Calculated properties

| formula | space group | case | method | remark | result |
|---|---|---|---|---|---|
| ZrSiC₂ | P6₃mc | - | LDA | - | electron band mass 0.20 m_0 |
| seleninyl fluoride | Pca2₁ | at 8 GPa | evGW@r²SCAN | - | theoretical energy band gap 6.39 eV |
| alpha-Bi₂SeO₅ | - | -0.8% biaxial strain parallel to (100) | HSE06+D3(BJ) | - | theoretical smallest direct gap 4.099 eV |
| ordered Sn₁.₅Ge₀.₅CPb | R3m | - | r²SCAN | doubtful: the cell and its end members may not have kept one structure | alloy formation enthalpy from the R3m parent compounds Sn₃Ge₃Pb₂ and Sn₃C₃Pb₂ 153.0 meV/atom |
| MgZrRuAg | P4mm | - | TM | - | mean atomic volume 17.6 Å^3/atom |
| LiZrIrGe | F-43m | - | HSE06 | - | theoretical smallest direct gap 2.757 eV; directionally averaged hole effective mass (harmonic mean) 0.589 m_0 |
| TiAg3 | P63/mmc | -2% biaxial strain in the (0001) plane | r²SCAN-L | doubtful | mean biaxial stress (tension positive) -4.433 GPa |
| TiTa2Nb2 | C2/m | - | PET-OMAD-S (machine-learned potential) | - | lowest optical-branch frequency at the BZ center (negative for an imaginary mode) 76.79 1/cm |